monoclinic ZrO₂(001) hydroxylated to 7.5 bridging OH/nm², reaction O-Ta(NMe2)4* + H2O → O-Ta(NMe2)3(OH)* + HNMe2 (co-reactant's ligand exchange; following O-H* + Ta(NMe2)5 → O-Ta(NMe2)4* + HNMe2; the grafted Ta is bonded to two O of the surface), 1.07 nm² cell by rev-vdW-DF2//r2SCAN+rVV10 (remark: r2SCAN+rVV10 missed its lab check on barriers; a higher saddle may lie on the way; the barrier may be largely the molecule's release from another site; the saddle covers only a later part of the step) -> E_act (adsorbed reactants → TS) 0.78 eV, transition-state energy relative to the separated reactants 0.15 eV
slab of Ge(111) whose top-layer atoms are each capped with one H, etch step (*Ge)SiI3 + H2O(g) → *GeH + SiI3(OH)(g) (H2O breaking the last Si-Ge back bond), 1.25 nm² cell by RPBE//r2SCAN+rVV10 (remark: r2SCAN+rVV10 missed its lab check on barriers) -> E_act (adsorbed reactants → TS) 1.44 eV, transition-state energy relative to the separated reactants 1.53 eV, reverse activation energy relative to the adsorbed products 2.26 eV, overall energy barrier (largest increase from any state to a subsequent one, including desorption) 1.53 eV
hydroxylated wurtzite ZnO(0001) with 5.6 bridging OH/nm², reaction O-H* + Ti(OiPr)4 → O-Ti(OiPr)3* + iPrOH (first ligand exchange), 1.08 nm² cell by RPBE//r2SCAN+rVV10 (remark: r2SCAN+rVV10 missed its lab check on barriers; crowded by its periodic images; the polar slab has an unscreened field) -> barrier height referenced to the adsorbed state 0.15 eV, transition-state energy relative to the separated reactants 0.97 eV, reverse activation energy from the adsorbed products 0.27 eV
otherwise clean InAs(110), reaction AsH2* → AsH* + H* (decomposition of an adsorbed fragment; the group's H moves to a surface As atom that is three or more bonds from its site) at two bonded surface atoms (In-AsH2 and As-H), 1.57 nm² cell by RPBE//r2SCAN+rVV10 (remark: r2SCAN+rVV10 missed its lab check on barriers; a higher saddle may lie on the way; the surface rearranged as it relaxed) -> forward activation energy 1.29 eV, activation energy of the reverse reaction 0.42 eV
clean InP(110) surface, etch step (*P)2(*PBr)InBr → the surface without it + InBr(g) (InBr leaving; once the site has reacted with 1 Br2), 1.47 nm² cell by HSE06-D3(BJ)//r2SCAN+rVV10 (remark: not checked against measurements; a lower path may exist; a spin crossing wasn't calculated) -> barrier height 2.76 eV, overall barrier including desorption (largest rise from any state to a later one) 3.15 eV
TiN(100) clean surface, reaction Si(OEt)4 → Si(OEt)3* + OEt* (dissociative adsorption), 1.16 nm² cell by r2SCAN+rVV10 (remark: this method missed its lab check on barriers; a higher saddle may lie on the way; crowded by its periodic images) -> barrier height referenced to the adsorbed state 1.33 eV, transition-state energy relative to the separated reactants -1.39 eV, activation energy of the reverse reaction 0.64 eV, overall activation energy, largest rise from any state to a later one 1.33 eV
Br-Si(100) surface (2×1, 1 Br on each dimer atom), etch step (*Si)2(*SiBr)SiBr + H2O(g) → (*Si)2SiBr(OH) + *SiHBr (H2O breaking the Si-Si dimer bond), 1.18 nm² cell by HSE06-D3(BJ)//r2SCAN+rVV10 (remark: r2SCAN+rVV10 missed its lab check on barriers) -> E_act (adsorbed reactants → TS) 1.87 eV, overall activation energy (maximum energy increase from any state to any subsequent state) 1.87 eV
hydrogenated a-Si containing 10 atomic percent hydrogen (represented by H₁₂Si₁₀₈), reaction Si-Si + H2S → Si-SH + H-Si of one molecule with one Si-Si bond, at one 2.45 Å bond picked for a low product, with the attacked Si bonded to 1 H and 3 Si, and the leaving Si to 4 Si at angles of 109°, 119° and 122° to the bond by rev-vdW-DF2 on r2SCAN+rVV10 geometries (remark: barely checked against measurements; a learned potential made the glass; other bonds change too; probably about 0.2 eV too low, to judge by coupled cluster on molecules) -> transition-state energy above the molecule's lowest state beside the bond 1.59 eV
(101) face of α-cristobalite (SiO₂) bearing 4.9 single silanols (≡Si–OH) per square nanometre, reaction Ta-O-H* + InMe3 → Ta-O-InMe2* + CH4 (next cycle's ligand exchange; following O-H* + TaCl5 → O-TaCl4* + HCl and then O-TaCl4* + H2O → O-TaCl3(OH)* + HCl and then O-TaCl3(OH)* + H2O → O-TaCl2(OH)2* + HCl and then O-TaCl2(OH)2* + H2O → O-TaCl(OH)3* + HCl and then O-TaCl(OH)3* + H2O → O-Ta(OH)4* + HCl; the grafted Ta is bonded to one O and one OH of the surface), 1.63 nm² cell by RPBE//r2SCAN+rVV10 (remark: r2SCAN+rVV10 missed its lab check on barriers) -> E_act (adsorbed reactants → TS) 0.54 eV, transition-state energy relative to the separated reactants 0.54 eV, reverse activation energy relative to the adsorbed products 1.86 eV
otherwise clean GaN(10-10), reaction CH3* + H* → CH4(g) (recombinative desorption) at two bonded surface atoms (B-CH3 and N-H), 1.32 nm² cell by RPBE//r2SCAN+rVV10 (remark: r2SCAN+rVV10 missed its lab check on barriers) -> forward activation energy 2.06 eV, reverse activation energy from the adsorbed products 2.05 eV
pristine anatase TiO₂(101), etch step CF3I(g) → CF3 (on 1 O and 1 Ti) + I (on 1 Ti) (CF3I breaking its C-I bond), 1.16 nm² cell by RPBE//r2SCAN+rVV10 (remark: not checked against measurements) -> E_act (adsorbed reactants → TS) 2.26 eV, transition-state energy relative to the separated reactants 2.51 eV, reverse barrier height 2.55 eV, overall activation energy (maximum energy increase from any state to any subsequent state) 2.51 eV
clean (111) surface of Cu, reaction Cl* + SiH3* → SiH3Cl (ligand's removal by a reducing agent's fragment; following SiH3Cl → SiH3* + Cl*; the grafted Si is bonded to three Cu of the surface), 0.88 nm² cell by rev-vdW-DF2//r2SCAN+rVV10 (remark: not checked against measurements; a lower path may exist) -> forward activation energy 0.89 eV, reverse activation energy from the adsorbed products 0.34 eV
β-ZrF₄ (100) surface, ligand transfer F* + HCOOH → HCOO* + HF, which hands HCOO to a top Zr atom (originally bonded to 6 F), 1.54 nm² cell by RPBE//r2SCAN+rVV10 (remark: r2SCAN+rVV10 missed its lab check on barriers; the saddle may be that of another motion) -> E(TS) − E(adsorbed state) 1.22 eV, transition-state energy relative to the separated reactants 0.69 eV, reverse activation energy from the adsorbed products 0.07 eV
non-crystalline Si₃N₄ with areal densities of 4.3 fluorine atoms/nm² and 4.3 NH groups/nm², etch step H(g) → H (on the site's neighbour N), with the surface's Si-N parted (the first reaction of H• near the Si-N back bond of (*N)2SiF2; once the site has reacted with 1 HF), near the site: one N that starts bonded to Si at 1.72, Si at 1.74 and Si at 1.77 Å, 1.16 nm² cell by rev-vdW-DF2//r2SCAN+rVV10 (remark: r2SCAN+rVV10 missed its lab check on barriers; another bond may react more easily; its edge-sharing tetrahedra may be unusually reactive; one patch of a glass that a learned potential made; one site of one small amorphous model; semilocal DFT tends to lower or remove radicals' barriers; the surface is metastable, as it has a lower form) -> E_act (adsorbed reactants → TS) 0.40 eV, transition-state energy relative to the separated reactants 0.29 eV, reverse barrier height 0.68 eV, overall activation energy (maximum energy increase from any state to any subsequent state) 0.40 eV
monolayer MoS2, with one top S in 16 missing, etch step CH3Cl(g) → CH3 (near the surface, with no covalent bond to it) + Cl (on 3 Mo) (CH3Cl breaking its C-Cl bond), 1.40 nm² cell by RPBE//r2SCAN+rVV10 (remark: not checked against measurements) -> E_act (adsorbed reactants → TS) 1.36 eV, transition-state energy relative to the separated reactants 1.51 eV, reverse barrier height 0.08 eV, overall activation energy (maximum energy increase from any state to any subsequent state) 1.51 eV
hydroxylated rutile-phase SnO₂(110) bearing 4.7 terminal and 4.7 bridging OH groups per nm², reaction O-InCl2* + H2O → O-InCl(OH)* + HCl (co-reactant's ligand exchange; following O-H* + InCl3 → O-InCl2* + HCl; the grafted In is bonded to one O and one OH of the surface), 1.29 nm² cell by r2SCAN+rVV10 (remark: this method missed its lab check on barriers; sensitive to the slab's thickness) -> barrier height referenced to the adsorbed state 1.15 eV, transition-state energy relative to the separated reactants 0.14 eV, reverse activation energy from the adsorbed products 0.01 eV
hydroxylated α-Al₂O₃(0001) (15.3 bridging OH nm⁻²), reaction O-Zr(NMe2)3* + H2O → O-Zr(NMe2)2(OH)* + HNMe2 (co-reactant's ligand exchange; following O-H* + Zr(NMe2)4 → O-Zr(NMe2)3* + HNMe2; the grafted Zr is bonded to one O and two OH of the surface), 1.37 nm² cell by r2SCAN+rVV10 (remark: this method missed its lab check on barriers; a lower path may exist) -> ΔE‡ from an intermediate 0.46 eV, transition-state energy relative to the separated reactants -0.43 eV, reverse activation energy from an intermediate 0.61 eV, overall energy barrier including desorption (largest rise from any state to a subsequent one) 0.54 eV
AlN(101̄0) with all top-layer Al and N atoms singly terminated by OH and H, respectively, etch step *Al + *NH + HCl(g) + H2O(g) → *Al-Cl + *NH-H + H2O(g) (HCl splitting its H-Cl bond over Al and NH, with H2O as the proton's relay), 0.93 nm² cell by rev-vdW-DF2//r2SCAN+rVV10 (remark: not checked against measurements; a higher saddle may lie on the way; a lower path may exist; the saddle covers only a later part of the step; the surface is metastable, as it has a lower form) -> E_act (adsorbed reactants → TS) 2.25 eV, transition-state energy relative to the separated reactants 1.30 eV
2×2 In adatom structure of clean InN(0001), reaction CH4(g) → CH3* + H* (dissociative adsorption; CH3 goes to the In rest atom and H to the In adatom) at an adatom and the nearest rest atom (bare In and bare In), 1.30 nm² cell by HSE06-D3(BJ)//r2SCAN+rVV10 (remark: r2SCAN+rVV10 missed its lab check on barriers; its electronic state is in doubt; the path was followed in a higher electronic state; the surface has already gained unpaired spins) -> barrier height referenced to the adsorbed state 1.81 eV, overall activation energy, largest rise from any state to a later one 1.81 eV
otherwise H-covered diamond(111), reaction H2O(g) → OH* + H* (dissociative adsorption) at two neighbouring top atoms (bare C and bare C), 0.88 nm² cell by RPBE//r2SCAN+rVV10 (remark: r2SCAN+rVV10 missed its lab check on barriers; a spin crossing wasn't calculated; a structure isn't fully relaxed; its electronic state is in doubt) -> barrier height referenced to the adsorbed state 0.39 eV, transition-state energy relative to the separated reactants 0.31 eV
hydroxylated bixbyite In₂O₃(111), OH_br density = 3.4 nm⁻² (br = bridging), reaction O-H* + Si2Cl6 → O-Si(SiCl3)Cl2* + HCl (first ligand exchange; SiCl3 = trichlorosilyl), 1.78 nm² cell by HSE06-D3(BJ)//r2SCAN+rVV10 (remark: r2SCAN+rVV10 missed its lab check on barriers; a more strongly bound state lies off this path; other bonds change too) -> barrier height referenced to the adsorbed state 0.43 eV
otherwise clean Si₀.₅Ge₀.₅ (001) surface with its 2×1 reconstruction, reaction Cl* + H* → HCl(g) (recombinative desorption) at the two atoms of one dimer (Si-Cl and Si-H), 2.46 nm² cell by RPBE//r2SCAN+rVV10 (remark: r2SCAN+rVV10 missed its lab check on barriers; a lower path may exist; one random arrangement of the alloy; the saddle may be that of another motion) -> forward activation energy 2.49 eV, reverse activation energy from the adsorbed products -0.07 eV, overall energy barrier including desorption (largest rise from any state to a later one) 2.57 eV
amorphous InGaZnO₄ with a surface OH density of 6.9 nm⁻², reaction O-SnCl3* + H2O → O-SnCl2(OH)* + HCl (co-reactant's ligand exchange; following O-H* + SnCl4 → O-SnCl3* + HCl; the grafted Sn is bonded to one O and one OH of the surface), 1.16 nm² cell by RPBE//r2SCAN+rVV10 (remark: r2SCAN+rVV10 missed its lab check on barriers; a higher saddle may lie on the way; no saddle was found; one patch of a glass that a learned potential made; other bonds change too) -> E_act (adsorbed reactants → TS) 0.88 eV
HfAl₂O₅ (amorphous), reaction Hf-O + H2 → Hf-H + H-O of one molecule with one Hf-O bond, at one 2.09 Å bond picked for a low transition state, with the attacked Hf bonded to 6 O, and the leaving O to 2 Al and 1 Hf at angles of 99° and 111° to the bond by r2SCAN+rVV10 (remark: barely checked against measurements; a learned potential made the glass; other bonds change too; probably about 0.2 eV too low, to judge by coupled cluster on molecules; the search is unsure in glasses with a metal; includes the molecule's move from another atom, where it may react more easily; the attacked bond doesn't fully break) -> transition-state energy above the molecule's lowest state beside the bond 0.53 eV